1. reaction Co(tmeda)Cl2(g) + 3 SiH3CH3(g) → CoSi2(s) + tmeda(g) + SiCl2(g) + 3/2 C2H4(g) + 6 H2(g), tmeda: tetramethylethylenediamine: RPBE//rev-vdW-DF2 (remark: this method missed its lab check, putting depositions too far uphill) electronic energy change of the reaction, ΔE 1.83 eV, reaction Gibbs energy at 200 °C with all gaseous species at partial pressures of 1 bar -1.77 eV, reaction Gibbs energy at 300 °C with all gaseous species at partial pressures of 1 bar -2.39 eV, reaction Gibbs energy at 400 °C with all gaseous species at partial pressures of 1 bar -3.03 eV
2. the reaction 3 Ir(Me-amd)(CO)2(g) + 10 SiH3Cl(g) → Ir3Si5(s) + 3 CH3CHNCH3(g) + 5 SiCl2(g) + 3 HCN(g) + 6 CO(g) + 33/2 H2(g), Me-amd: N,N'-dimethylacetamidinate: optB88-vdW//rev-vdW-DF2 (remark: this method missed its lab check, putting depositions too far uphill) electronic energy change of the reaction, ΔE 10.53 eV, reaction Gibbs energy at 200 °C with all gaseous species at partial pressures of 1 bar -3.64 eV, reaction Gibbs energy at 300 °C with all gaseous species at partial pressures of 1 bar -6.21 eV, reaction Gibbs energy at 400 °C with all gaseous species at partial pressures of 1 bar -8.79 eV
3. reaction Ni(iPr-dad)2(g) + Si2H6(g) → NiSi2(s) + iPr-dad(g) + CH3CHCH2(g) + CH2CCH2(g) + 2 HCN(g) + 5 H2(g), iPr-dad: 1,4-diisopropyl-1,4-diazabutadiene: rev-vdW-DF2 (remark: this method missed its lab check, putting depositions too far uphill) electronic energy change of the reaction, ΔE 4.95 eV, reaction Gibbs energy at 200 °C with all gaseous species at partial pressures of 1 bar -1.59 eV, reaction Gibbs energy at 300 °C with all gaseous species at partial pressures of 1 bar -2.76 eV, reaction Gibbs energy at 400 °C with all gaseous species at partial pressures of 1 bar -3.93 eV
4. reaction Ru(EtCp)2(g) + 2 CH3OH(g) + 15 O2(g) → Ru(s) + 16 CO2(g) + 13 H2(g): RPBE//rev-vdW-DF2 (remark: this method missed its lab check, putting depositions too far uphill) electronic energy change of the reaction, ΔE -57.09 eV, reaction Gibbs energy at 200 °C with all gaseous species at partial pressures of 1 bar -64.88 eV, reaction Gibbs energy at 300 °C with all gaseous species at partial pressures of 1 bar -66.09 eV, reaction Gibbs energy at 400 °C with all gaseous species at partial pressures of 1 bar -67.34 eV
5. the reaction TiCpCl3(g) + Si2Cl6(g) + 7 H2(g) → TiSi2(s) + 5/2 C2H4(g) + 9 HCl(g): rev-vdW-DF2 (remark: this method missed its lab check, putting depositions too far uphill) electronic energy change of the reaction, ΔE 7.41 eV, reaction Gibbs energy at 200 °C with all gaseous species at partial pressures of 1 bar 5.51 eV, reaction Gibbs energy at 300 °C with all gaseous species at partial pressures of 1 bar 5.05 eV, reaction Gibbs energy at 400 °C with all gaseous species at partial pressures of 1 bar 4.62 eV
6. the reaction NbBr5(g) + 13/4 SiH2Cl2(g) → NbSi2(s) + 5/4 SiBr4(g) + 13/2 HCl(g): rev-vdW-DF2 (remark: this method missed its lab check, putting depositions too far uphill) electronic energy change of the reaction, ΔE 3.05 eV, reaction Gibbs energy at 200 °C with all gaseous species at partial pressures of 1 bar 1.06 eV, reaction Gibbs energy at 300 °C with all gaseous species at partial pressures of 1 bar 0.68 eV, reaction Gibbs energy at 400 °C with all gaseous species at partial pressures of 1 bar 0.29 eV
7. reaction 2 RuCl4(g) + 17 SiH2Cl2(g) → Ru2Si3(s) + 14 SiHCl3(g) + 10 H2(g): optB88-vdW//rev-vdW-DF2 (remark: this method missed its lab check, putting depositions too far uphill) electronic energy change of the reaction, ΔE -13.36 eV, reaction Gibbs energy at 200 °C with all gaseous species at partial pressures of 1 bar -15.12 eV, reaction Gibbs energy at 300 °C with all gaseous species at partial pressures of 1 bar -15.41 eV, reaction Gibbs energy at 400 °C with all gaseous species at partial pressures of 1 bar -15.73 eV
8. the reaction RhCl(CO)2(g) → Rh(s) + 1/2 Cl2(g) + 2 CO(g): optB88-vdW//rev-vdW-DF2 (remark: this method missed its lab check, putting depositions too far uphill) electronic energy change of the reaction, ΔE 1.31 eV, reaction Gibbs energy at 200 °C with all gaseous species at partial pressures of 1 bar 0.38 eV, reaction Gibbs energy at 300 °C with all gaseous species at partial pressures of 1 bar 0.20 eV, reaction Gibbs energy at 400 °C with all gaseous species at partial pressures of 1 bar 0.03 eV
9. the reaction MoCl4(g) + 4 SiH3Cl(g) → MoSi2(s) + 2 SiCl4(g) + 6 H2(g): RPBE//rev-vdW-DF2 (remark: this method missed its lab check, putting depositions too far uphill) electronic energy change of the reaction, ΔE -3.48 eV, reaction Gibbs energy at 200 °C with all gaseous species at partial pressures of 1 bar -4.54 eV, reaction Gibbs energy at 300 °C with all gaseous species at partial pressures of 1 bar -4.72 eV, reaction Gibbs energy at 400 °C with all gaseous species at partial pressures of 1 bar -4.91 eV
10. reaction Ru(s) + RuO4(g) → 2 RuO2(s): rev-vdW-DF2 (remark: this method missed its lab check, putting depositions too far uphill) electronic energy change of the reaction, ΔE -3.74 eV, reaction Gibbs energy at 200 °C with all gaseous species at partial pressures of 1 bar -2.61 eV, reaction Gibbs energy at 300 °C with all gaseous species at partial pressures of 1 bar -2.39 eV, reaction Gibbs energy at 400 °C with all gaseous species at partial pressures of 1 bar -2.17 eV
11. reaction Ir(MeCp)(chd)(g) + 9/2 CH3CH2OH(g) → Ir(s) + 9/2 CH3CHO(g) + 6 C2H4(g), chd: 1,3-cyclohexadiene: rev-vdW-DF2 (remark: this method missed its lab check, putting depositions too far uphill) electronic energy change of the reaction, ΔE 4.52 eV, reaction Gibbs energy at 200 °C with all gaseous species at partial pressures of 1 bar -0.42 eV, reaction Gibbs energy at 300 °C with all gaseous species at partial pressures of 1 bar -1.30 eV, reaction Gibbs energy at 400 °C with all gaseous species at partial pressures of 1 bar -2.18 eV
12. the reaction 2 Ni(dmap)2(g) + 2 SiCl4(g) → Ni2Si(s) + 2 CH3N(CH3)CH2C(CH3)O(g) + 2 CH3NCH2(g) + SiCl2(g) + 3 C2H2(g) + 6 HCl(g) + 2 H2O(g), dmap: 1-dimethylamino-2-propoxide: RPBE//rev-vdW-DF2 (remark: this method missed its lab check, putting depositions too far uphill) electronic energy change of the reaction, ΔE 11.70 eV, reaction Gibbs energy at 200 °C with all gaseous species at partial pressures of 1 bar 0.35 eV, reaction Gibbs energy at 300 °C with all gaseous species at partial pressures of 1 bar -1.72 eV, reaction Gibbs energy at 400 °C with all gaseous species at partial pressures of 1 bar -3.79 eV